First-principles data

r2SCAN + transition-state theory with r2SCAN vibrations gives CoSi (P213) (0.2 at.% excess Si) (remark: this method missed its lab check on diffusion in compounds; the vibrations' electronic state is unsure; a lower path may exist) a log₁₀(D / cm² s⁻¹) for net Si transport at 100 °C (non-tracer) of -45.8, a log₁₀(D / cm² s⁻¹) for net Si transport at 300 °C (non-tracer) of -29.0, a log₁₀(D / cm² s⁻¹) for net Si transport at 400 °C (non-tracer) of -24.3 and a D0 of Si for net transport (not tracer diffusion) of 200 cm²/s.

RPBE + transition-state theory with r2SCAN vibrations gives Pd2Si (palladium silicide) (P-62m) (Si excess of 0.2 at.%) (remark: the same calculation in r2SCAN missed its lab check on diffusion in compounds; the vibrations may not be converged with the k-points; the crystal distorts easily, so it may depend on the cell; may be far off, as the crystal is nearly unstable; a lower path may exist) a log10 of the mass-transport (non-tracer) diffusion coefficient of Si along the c axis in cm²/s at 100 °C of -5.6, a log10 of the mass-transport (non-tracer) diffusion coefficient of Si along the c axis in cm²/s at 300 °C of -5.6 and a log10 of the mass-transport (non-tracer) diffusion coefficient of Si along the c axis in cm²/s at 400 °C of -5.6.